Relaxed structures from a DFT study of an In vacancy near the interface of pseudomorphic In0.5Ga0.5As on InP(001)

They can include metastable forms and reference structures, such as a clean host or a free molecule. Learned potentials proposed many of the starting structures, and made any amorphous part.

A periodic cell (As112Ga48In143P80, net moment 1 μB), relaxed in HSE06:
383
Lattice="11.8138 11.8138 0 -11.8138 11.8138 0 0 0 35.5036" pbc="T T T"
As -1.532 1.552 0.73
As 1.542 4.328 0.736
As -7.44 7.465 0.735
As -1.528 7.465 0.736
As 4.382 7.466 0.737
As -4.368 10.237 0.74
As 1.544 10.238 0.736
As 7.455 10.24 0.731
As -7.437 13.373 0.742
As -1.528 13.376 0.741
As 4.382 13.376 0.731
As -4.365 16.146 0.742
As 1.543 16.149 0.735
As 7.445 16.14 0.729
As -1.527 19.284 0.737
As 1.537 22.049 0.736
In 0.006 5.898 2.174
Ga -2.948 8.853 2.223
Ga 2.962 8.854 2.224
In -5.903 11.807 2.179
In 0.007 11.807 2.175
In 5.916 11.808 2.169
Ga -8.857 14.761 2.228
Ga -2.948 14.763 2.228
Ga 2.961 14.763 2.219
Ga 8.864 14.758 2.218
In -5.901 17.716 2.18
In 0.006 17.716 2.175
In 5.911 17.711 2.169
Ga -2.947 20.672 2.225
Ga 2.956 20.668 2.224
In 0.002 23.619 2.175
As -1.599 4.449 3.667
As 4.309 4.453 3.674
As -4.312 7.357 3.666
As 1.598 7.359 3.669
As -7.507 10.358 3.672
As -1.597 10.359 3.669
As 4.314 10.361 3.668
As 10.216 10.361 3.676
As -10.221 13.266 3.672
As -4.311 13.268 3.672
As 1.6 13.268 3.667
As 7.504 13.266 3.67
As -1.596 16.269 3.673
As 4.31 16.266 3.669
As -4.309 19.178 3.674
As 1.596 19.174 3.673
In -0.005 2.954 5.125
In -5.909 8.859 5.119
In 0 8.86 5.119
In 5.907 8.865 5.126
In -5.908 14.769 5.124
In 0.001 14.769 5.12
In 5.906 14.768 5.12
In -0.001 20.675 5.125
Ga -2.956 5.907 5.159
Ga 2.951 5.91 5.165
Ga -8.864 11.815 5.165
Ga -2.954 11.815 5.161
Ga 2.954 11.817 5.16
Ga 8.857 11.818 5.168
Ga -2.954 17.726 5.166
Ga 2.953 17.722 5.162
As -4.33 4.43 6.613
As 1.575 4.431 6.616
As -1.592 7.397 6.61
As 4.315 7.401 6.617
As -10.238 10.337 6.619
As -4.33 10.336 6.61
As 1.578 10.338 6.61
As 7.483 10.341 6.623
As -7.5 13.306 6.616
As -1.59 13.306 6.611
As 4.317 13.306 6.614
As 10.22 13.307 6.623
As -4.33 16.245 6.615
As 1.579 16.244 6.614
As -1.591 19.215 6.621
As 4.316 19.211 6.614
In -0.01 0.008 8.094
Ga -2.967 2.968 8.094
Ga 2.944 2.964 8.09
In -5.914 5.915 8.087
In -0.011 5.918 8.089
In 5.899 5.917 8.089
Ga -8.867 8.869 8.089
Ga -2.962 8.87 8.083
Ga 2.942 8.873 8.089
Ga 8.853 8.873 8.096
In -5.914 11.822 8.084
In -0.007 11.822 8.084
In 5.897 11.828 8.096
Ga -2.96 14.777 8.085
Ga 2.946 14.777 8.087
In -0.005 17.729 8.089
As 4.3 4.448 9.561
As -1.609 4.452 9.565
As -4.329 7.401 9.556
As 1.572 7.404 9.561
As -7.509 10.351 9.558
As -1.606 10.352 9.553
As 4.297 10.355 9.563
As 10.209 10.354 9.572
As -10.235 13.306 9.562
As -4.328 13.305 9.555
As 1.577 13.306 9.556
As 7.478 13.316 9.572
As -1.603 16.256 9.558
As 4.304 16.258 9.56
As -4.329 19.212 9.563
As 1.583 19.21 9.562
In -0.017 2.972 11.031
Ga -2.972 5.935 11.038
Ga 2.934 5.93 11.03
In -5.917 8.879 11.032
In -0.022 8.881 11.036
In 5.89 8.879 11.032
Ga -8.87 11.83 11.031
Ga -2.968 11.83 11.027
Ga 2.93 11.834 11.036
Ga 8.841 11.839 11.04
In -5.92 14.783 11.029
In -0.015 14.78 11.032
Ga -2.966 17.733 11.031
Ga 2.945 17.734 11.035
In -0.008 20.687 11.037
In 5.885 14.794 11.053
As -4.347 4.48 12.52
As 1.558 4.466 12.5
As -1.617 7.414 12.516
As 4.296 7.406 12.503
As -10.236 10.362 12.506
As -4.341 10.372 12.503
As 1.548 10.378 12.51
As 7.466 10.37 12.506
As -7.507 13.305 12.502
As -1.606 13.302 12.501
As 4.29 13.306 12.515
As 10.209 13.313 12.511
As -4.34 16.269 12.502
As 1.568 16.266 12.503
As -1.597 19.202 12.504
As 4.314 19.209 12.505
Ga 2.93 2.98 13.944
Ga 8.843 8.881 13.944
In -0.014 0.021 13.989
Ga -2.977 2.993 13.962
In -0.03 5.937 13.992
In 5.886 5.932 13.985
In -5.916 5.96 14.03
Ga -8.862 8.879 13.96
Ga -2.982 8.905 13.979
Ga 2.921 8.894 13.953
In -5.918 11.845 14.001
In -0.038 11.841 14.018
In 5.874 11.836 14.004
Ga -2.977 14.781 13.958
Ga 2.916 14.785 13.976
In -0.014 17.731 14
As 4.276 4.443 15.426
As 1.553 7.451 15.439
As 10.21 10.324 15.433
As -10.238 13.341 15.434
As 7.49 13.33 15.439
As -1.617 16.232 15.445
As 4.3 16.238 15.443
As -4.33 19.248 15.428
As 1.589 19.235 15.439
As -1.636 4.464 15.458
As -4.347 7.491 15.5
As -7.509 10.342 15.451
As -1.649 10.369 15.487
As 4.258 10.351 15.456
As -4.334 13.343 15.459
As 1.533 13.35 15.485
In -0.034 2.982 16.913
Ga 2.916 5.946 16.864
Ga -2.982 5.979 16.921
In -0.039 8.9 16.947
In 5.881 8.891 16.913
Ga -8.873 11.841 16.88
Ga 2.89 11.844 16.917
Ga 8.853 11.823 16.874
In -5.947 14.81 16.93
In 5.895 14.781 16.934
Ga -2.975 17.741 16.871
Ga 2.948 17.738 16.881
In -0.007 20.686 16.936
In -5.912 8.979 17.037
Ga -3 11.867 16.964
In -0.086 14.78 17.012
As 1.477 4.573 18.335
As 4.326 7.345 18.339
As -4.395 16.368 18.345
As -4.38 4.536 18.371
As -1.589 7.398 18.435
As -10.276 10.437 18.363
As 7.439 10.431 18.353
As 1.44 10.478 18.428
As -7.46 13.225 18.358
As 4.361 13.207 18.369
As 10.276 13.204 18.354
As 1.531 16.345 18.366
As -1.538 19.105 18.359
As 4.372 19.124 18.369
As -4.466 10.632 18.543
As -1.694 13.295 18.509
In -2.955 2.954 19.909
In 2.914 2.998 19.859
In 5.866 5.94 19.912
In -8.851 8.875 19.926
In 2.917 8.893 19.915
In 8.853 8.855 19.911
In 2.949 14.779 19.921
In 0.004 0.008 19.961
In -5.916 5.917 19.969
In -0.036 5.945 19.963
In -3.029 8.988 19.996
In 5.908 11.814 19.955
In -0.114 11.886 20.037
In 0 17.721 19.968
In -3.232 14.797 20.15
In -5.934 12.152 20.25
P -7.367 16.206 21.342
P 1.493 1.494 21.394
P -1.462 4.399 21.406
P -4.419 7.395 21.427
P 1.466 7.409 21.414
P 7.382 7.38 21.393
P -7.36 10.335 21.414
P 4.447 10.305 21.405
P 1.488 13.295 21.424
P 7.383 13.306 21.407
P -1.472 16.213 21.411
P 4.44 16.221 21.422
P 1.477 19.221 21.416
P -1.47 22.126 21.399
P -1.559 10.412 21.68
In -5.692 14.475 22.317
In 2.985 5.869 22.832
In 0.019 2.932 22.883
In -2.937 5.881 22.868
In 5.927 8.837 22.882
In -5.846 8.913 22.869
In -8.845 11.804 22.877
P -2.896 11.755 22.909
In 2.982 11.796 22.867
In 8.867 11.804 22.859
In -0.047 14.703 22.866
In 5.918 14.757 22.9
In -2.955 17.686 22.866
In 2.955 17.72 22.867
In -0.006 20.668 22.895
In 0.034 8.828 22.97
P -4.461 16.052 24.132
P -4.149 10.416 24.25
P -1.552 13.004 24.245
P -7.237 13.303 24.174
P 1.529 4.394 24.329
P 4.467 7.321 24.325
P -7.338 7.402 24.334
P -10.33 10.332 24.348
P 7.399 10.326 24.344
P 10.346 13.271 24.344
P 1.458 16.198 24.333
P -1.484 19.172 24.342
P -4.412 4.42 24.356
P -1.434 7.306 24.371
P 1.556 10.293 24.372
P 4.443 13.269 24.356
In -5.826 11.846 25.705
In -8.748 14.708 25.723
In -2.994 14.676 25.694
In -5.853 17.577 25.698
In 0.061 5.838 25.831
In -5.892 5.901 25.812
In -2.855 8.822 25.829
In 3.023 8.792 25.83
In -8.842 8.853 25.802
In 0.038 11.711 25.828
In 5.927 11.792 25.82
In 8.879 14.746 25.82
In 2.959 14.75 25.811
In 0.001 17.694 25.801
In -2.946 20.65 25.815
In 0.012 23.613 25.818
P -7.297 10.338 27.204
P -10.272 13.275 27.235
P -1.486 16.149 27.196
P -4.427 19.108 27.218
P -1.445 4.395 27.295
P 1.516 7.341 27.296
P -4.4 7.38 27.268
P -1.429 10.29 27.336
P 4.466 10.302 27.293
P -4.396 13.251 27.276
P 1.478 13.256 27.266
P 7.399 13.271 27.292
P -7.338 16.193 27.254
P 4.442 16.232 27.278
P 1.491 19.174 27.266
P -1.465 22.13 27.285
In 0.056 2.914 28.738
In 3.003 5.855 28.745
In 5.944 8.791 28.729
In -5.88 8.856 28.737
In -8.803 11.791 28.706
In 2.969 11.781 28.748
In -5.877 14.732 28.747
In -0.002 14.736 28.733
In -2.937 17.655 28.701
In 0.018 20.65 28.745
In -2.925 5.89 28.75
In 0.051 8.807 28.791
In -2.929 11.786 28.77
In 8.878 11.79 28.761
In 5.919 14.752 28.753
In 2.963 17.706 28.752
P -1.448 1.462 30.217
P -4.407 4.411 30.22
P 1.516 4.392 30.226
P -7.368 7.383 30.21
P -1.46 7.358 30.245
P 4.454 7.353 30.225
P -10.292 10.315 30.193
P -4.406 10.307 30.236
P 1.513 10.306 30.244
P 7.404 10.286 30.212
P -7.362 13.267 30.221
P -1.462 13.275 30.236
P 4.435 13.276 30.219
P -4.399 16.205 30.22
P 1.483 16.211 30.208
P -1.474 19.156 30.19
In -2.928 2.935 31.706
In -5.891 5.896 31.675
In 0.029 5.872 31.688
In -8.842 8.847 31.71
In -2.934 8.838 31.729
In 2.987 8.829 31.724
In -11.78 11.788 31.667
In -5.888 11.793 31.691
In 0.02 11.791 31.692
In 5.922 11.781 31.667
In -8.833 14.736 31.72
In -2.936 14.746 31.728
In 2.96 14.748 31.71
In -5.879 17.689 31.683
In 0.009 17.698 31.672
In -2.932 20.635 31.701
P -1.455 4.429 33.18
P -4.426 7.346 33.182
P 1.49 7.341 33.18
P -7.367 10.341 33.181
P -1.456 10.341 33.186
P 4.456 10.34 33.18
P -10.326 13.247 33.177
P 7.392 13.249 33.158
P -4.422 13.253 33.186
P 1.485 13.256 33.182
P -7.359 16.243 33.18
P -1.457 16.251 33.182
P 4.444 16.252 33.165
P -4.417 19.156 33.177
P 1.481 19.162 33.163
P -1.451 22.146 33.156
In 0.015 2.931 34.634
In -5.897 8.845 34.637
In 0.017 8.841 34.635
In 5.927 8.842 34.634
In -5.893 14.751 34.643
In 0.012 14.754 34.637
In 5.919 14.75 34.617
In 0.012 20.658 34.627
In -2.94 5.89 34.679
In 2.972 5.887 34.682
In -8.848 11.798 34.685
In -2.94 11.799 34.687
In 2.969 11.799 34.679
In 8.877 11.794 34.66
In -2.939 17.706 34.685
In 2.963 17.709 34.67

A periodic cell (As112Ga48In143P80, charge -1), relaxed in HSE06:
383
Lattice="11.8138 11.8138 0 -11.8138 11.8138 0 0 0 35.5036" pbc="T T T"
As -1.531 1.554 0.73
As 1.542 4.329 0.736
As -7.44 7.467 0.734
As -1.528 7.467 0.737
As 4.381 7.467 0.736
As -4.367 10.239 0.739
As 1.543 10.239 0.736
As 7.455 10.241 0.73
As -7.437 13.374 0.741
As -1.529 13.377 0.74
As 4.382 13.378 0.731
As -4.365 16.147 0.741
As 1.543 16.15 0.734
As 7.445 16.142 0.73
As -1.527 19.285 0.736
As 1.538 22.051 0.736
In 0.006 5.899 2.174
Ga -2.949 8.855 2.223
Ga 2.961 8.855 2.223
In -5.903 11.808 2.178
In 0.006 11.808 2.174
In 5.915 11.809 2.169
Ga -8.857 14.762 2.228
Ga -2.949 14.764 2.227
Ga 2.96 14.765 2.219
Ga 8.864 14.759 2.218
In -5.901 17.716 2.18
In 0.005 17.716 2.175
In 5.91 17.713 2.169
Ga -2.947 20.672 2.224
Ga 2.956 20.669 2.224
In 0.002 23.62 2.175
As -1.599 4.45 3.667
As 4.308 4.454 3.674
As -4.312 7.359 3.666
As 1.597 7.36 3.669
As -7.507 10.36 3.672
As -1.598 10.36 3.669
As 4.313 10.361 3.668
As 10.215 10.361 3.676
As -10.221 13.267 3.673
As -4.311 13.269 3.672
As 1.598 13.27 3.666
As 7.504 13.267 3.67
As -1.597 16.27 3.672
As 4.309 16.267 3.669
As -4.31 19.179 3.673
As 1.595 19.175 3.672
In -0.005 2.954 5.126
In -5.909 8.86 5.12
In -0.002 8.861 5.12
In 5.905 8.865 5.127
In -5.909 14.769 5.125
In 0 14.769 5.121
In 5.905 14.768 5.121
In -0.002 20.676 5.127
Ga -2.957 5.909 5.159
Ga 2.95 5.911 5.166
Ga -8.865 11.816 5.166
Ga -2.955 11.816 5.162
Ga 2.952 11.817 5.159
Ga 8.856 11.818 5.169
Ga -2.955 17.726 5.166
Ga 2.951 17.723 5.163
As -4.331 4.433 6.612
As 1.574 4.432 6.617
As -1.593 7.398 6.61
As 4.313 7.401 6.617
As -10.238 10.338 6.619
As -4.331 10.337 6.611
As 1.576 10.339 6.609
As 7.481 10.341 6.622
As -7.5 13.306 6.617
As -1.592 13.306 6.612
As 4.314 13.306 6.613
As 10.219 13.308 6.623
As -4.331 16.246 6.616
As 1.577 16.245 6.614
As -1.592 19.214 6.621
As 4.315 19.212 6.615
In -0.011 0.009 8.096
Ga -2.968 2.971 8.094
Ga 2.943 2.965 8.092
In -5.915 5.916 8.09
In -0.012 5.919 8.091
In 5.897 5.917 8.092
Ga -8.868 8.869 8.092
Ga -2.963 8.871 8.085
Ga 2.94 8.874 8.09
Ga 8.85 8.873 8.097
In -5.915 11.822 8.089
In -0.01 11.822 8.086
In 5.893 11.828 8.097
Ga -2.963 14.776 8.088
Ga 2.943 14.776 8.088
In -0.008 17.728 8.092
As 4.299 4.448 9.563
As -1.61 4.453 9.565
As -4.33 7.402 9.557
As 1.569 7.407 9.561
As -7.51 10.351 9.56
As -1.608 10.352 9.555
As 4.293 10.354 9.564
As 10.207 10.354 9.57
As -10.236 13.307 9.563
As -4.33 13.306 9.558
As 1.574 13.306 9.557
As 7.472 13.319 9.566
As -1.605 16.255 9.56
As 4.302 16.256 9.558
As -4.331 19.212 9.564
As 1.581 19.209 9.561
In -0.018 2.974 11.034
Ga -2.972 5.936 11.041
Ga 2.932 5.932 11.033
In -5.917 8.88 11.038
In -0.025 8.882 11.042
In 5.885 8.877 11.035
Ga -8.871 11.831 11.036
Ga -2.969 11.83 11.034
Ga 2.926 11.832 11.039
Ga 8.835 11.843 11.034
In -5.922 14.783 11.036
In -0.019 14.778 11.038
Ga -2.969 17.733 11.036
Ga 2.943 17.731 11.036
In -0.01 20.686 11.039
In 5.881 14.793 11.055
As -4.348 4.479 12.517
As 1.557 4.469 12.501
As -1.62 7.417 12.52
As 4.293 7.404 12.506
As -10.239 10.36 12.504
As -4.343 10.373 12.508
As 1.543 10.381 12.515
As 7.461 10.376 12.499
As -7.508 13.304 12.506
As -1.609 13.3 12.506
As 4.285 13.304 12.515
As 10.202 13.314 12.503
As -4.342 16.269 12.506
As 1.566 16.265 12.502
As -1.599 19.202 12.503
As 4.312 19.205 12.502
Ga 8.837 8.886 13.937
In -0.022 0.021 13.982
Ga -2.979 2.992 13.963
Ga 2.929 2.982 13.95
In -0.031 5.939 13.997
In 5.881 5.929 13.995
In -5.916 5.959 14.03
Ga -8.863 8.876 13.961
Ga -2.983 8.91 13.992
Ga 2.917 8.895 13.957
In -5.919 11.846 14.014
In -0.045 11.841 14.033
In 5.871 11.836 14.007
Ga -2.981 14.778 13.97
Ga 2.908 14.779 13.98
In -0.017 17.727 14.004
As 4.28 4.435 15.438
As 1.55 7.453 15.443
As -7.515 10.336 15.448
As 10.206 10.324 15.426
As -10.25 13.34 15.421
As 7.49 13.329 15.44
As -1.618 16.233 15.446
As 4.301 16.231 15.435
As 1.587 19.233 15.436
As -4.333 19.258 15.418
As -1.638 4.462 15.458
As -4.351 7.489 15.501
As -1.661 10.38 15.506
As 4.254 10.354 15.458
As -4.337 13.344 15.47
As 1.521 13.356 15.496
In -0.032 2.982 16.914
Ga 2.916 5.944 16.866
Ga -2.982 5.98 16.923
In 5.879 8.891 16.913
Ga 2.881 11.845 16.92
Ga 8.854 11.821 16.877
Ga -8.876 11.852 16.87
In 5.893 14.78 16.936
Ga -2.992 17.741 16.865
Ga 2.948 17.728 16.874
In -0.013 20.686 16.934
In -0.045 8.904 16.952
In -5.91 8.984 17.044
Ga -3.014 11.879 17.006
In -5.944 14.805 16.964
In -0.115 14.769 17.039
As 1.485 4.564 18.337
As 4.327 7.345 18.338
As -4.36 16.358 18.346
As -4.38 4.534 18.371
As -1.59 7.395 18.439
As -10.275 10.432 18.35
As 7.442 10.427 18.354
As 1.432 10.484 18.435
As -7.45 13.178 18.356
As 4.359 13.206 18.371
As 10.282 13.199 18.354
As 1.528 16.343 18.358
As -1.538 19.101 18.35
As 4.368 19.115 18.357
As -4.505 10.642 18.56
As -1.746 13.342 18.556
In 2.94 2.977 19.845
In -2.95 2.951 19.908
In 5.879 5.925 19.895
In 2.915 8.892 19.914
In 2.942 14.781 19.921
In -2.956 20.657 19.915
In 2.939 20.658 19.917
In -5.92 5.918 19.967
In -0.028 5.941 19.961
In -3.046 8.998 19.984
In -11.797 11.816 19.962
In 5.909 11.81 19.954
In -0.137 11.908 20.025
In 0.017 17.737 19.965
In -5.99 12.116 20.35
In -3.268 14.854 20.302
P -7.336 16.18 21.327
P -1.456 4.394 21.405
P -4.418 7.39 21.424
P 1.478 7.398 21.418
P -7.417 10.262 21.419
P 4.45 10.301 21.405
P -10.306 13.299 21.392
P 1.485 13.293 21.423
P 7.385 13.304 21.406
P 4.438 16.221 21.422
P -1.416 16.262 21.421
P -4.424 19.182 21.393
P 1.473 19.219 21.424
P -1.466 22.125 21.397
P -1.566 10.415 21.673
In -5.566 14.422 22.142
In 3.015 5.842 22.818
In 0.036 2.926 22.877
In -2.934 5.879 22.862
In 5.933 8.825 22.877
In -5.857 8.901 22.864
In -8.816 11.806 22.887
P -2.904 11.761 22.901
In 2.98 11.794 22.861
In 8.872 11.801 22.858
In -0.04 14.717 22.865
In 5.918 14.757 22.897
In -2.946 17.675 22.886
In 2.954 17.72 22.871
In -0.001 20.674 22.901
In 0.033 8.828 22.957
P -7.2 13.337 24.138
P -4.476 16.052 24.13
P -4.159 10.42 24.241
P -1.558 13.014 24.239
P 1.543 4.387 24.328
P 4.474 7.313 24.325
P -7.337 7.392 24.346
P 7.401 10.323 24.342
P 10.352 13.27 24.342
P 1.466 16.199 24.346
P -4.409 4.419 24.356
P -1.432 7.306 24.366
P -10.326 10.34 24.353
P 1.554 10.293 24.367
P 4.443 13.268 24.355
P -1.48 19.183 24.353
In -5.842 11.866 25.686
In -8.722 14.687 25.706
In -3.006 14.697 25.685
In -5.831 17.573 25.7
In -2.93 2.93 25.815
In 0.07 5.835 25.817
In -5.89 5.896 25.816
In -2.86 8.829 25.814
In 3.026 8.788 25.817
In -8.841 8.857 25.802
In 0.031 11.718 25.814
In -11.797 11.801 25.821
In 5.929 11.789 25.815
In 2.964 14.75 25.815
In 0.002 17.699 25.803
In -2.943 20.654 25.82
P -7.292 10.342 27.202
P -10.267 13.281 27.235
P -1.482 16.152 27.201
P -4.426 19.119 27.23
P -1.44 4.397 27.29
P 1.517 7.341 27.291
P -4.396 7.382 27.266
P -1.431 10.291 27.329
P 4.465 10.3 27.289
P -4.395 13.252 27.27
P 1.477 13.254 27.265
P 7.401 13.271 27.291
P -7.338 16.197 27.25
P 4.447 16.228 27.287
P 1.495 19.177 27.271
P -1.463 22.136 27.292
In 0.06 2.916 28.734
In -2.92 5.891 28.743
In 3.006 5.854 28.736
In 5.944 8.796 28.731
In -5.879 8.859 28.73
In -8.801 11.792 28.7
In 2.969 11.779 28.742
In -5.876 14.734 28.736
In 0 14.738 28.73
In -2.934 17.659 28.699
In 0.02 20.652 28.745
In 0.051 8.809 28.78
In -2.93 11.79 28.759
In 8.879 11.794 28.763
In 5.924 14.749 28.754
In 2.966 17.707 28.752
P -1.446 1.467 30.219
P -4.403 4.413 30.22
P 1.517 4.396 30.225
P -7.365 7.385 30.211
P -1.458 7.36 30.242
P 4.452 7.355 30.225
P -10.289 10.318 30.195
P -4.404 10.309 30.233
P 1.512 10.306 30.242
P 7.404 10.292 30.217
P -7.36 13.27 30.219
P -1.462 13.275 30.233
P 4.435 13.274 30.22
P -4.399 16.207 30.219
P 1.486 16.211 30.21
P -1.472 19.159 30.194
In -2.926 2.938 31.706
In -5.889 5.897 31.672
In 0.03 5.874 31.684
In -8.84 8.849 31.707
In -2.933 8.839 31.724
In 2.986 8.83 31.721
In -11.779 11.79 31.664
In -5.888 11.795 31.685
In 0.02 11.792 31.687
In 5.922 11.784 31.669
In -8.832 14.737 31.715
In -2.936 14.747 31.722
In 2.962 14.748 31.708
In -5.878 17.69 31.678
In 0.01 17.699 31.671
In -2.931 20.638 31.7
P -1.454 4.432 33.181
P -4.424 7.348 33.181
P 1.49 7.343 33.181
P -7.365 10.343 33.181
P -1.456 10.342 33.185
P 4.455 10.34 33.181
P -10.325 13.25 33.177
P -4.421 13.254 33.184
P 1.485 13.256 33.181
P 7.393 13.253 33.16
P -7.358 16.244 33.179
P -1.457 16.251 33.181
P 4.446 16.253 33.165
P -4.418 19.157 33.177
P 1.483 19.163 33.164
P -1.45 22.149 33.157
In 0.016 2.933 34.633
In -5.896 8.847 34.635
In 0.017 8.842 34.634
In 5.926 8.843 34.632
In -5.893 14.752 34.639
In 0.012 14.755 34.635
In 5.92 14.752 34.617
In 0.013 20.659 34.625
In -2.939 5.892 34.678
In 2.972 5.888 34.679
In -8.847 11.799 34.682
In -2.94 11.8 34.684
In 2.968 11.8 34.678
In 8.878 11.796 34.659
In -2.939 17.707 34.682
In 2.964 17.71 34.669
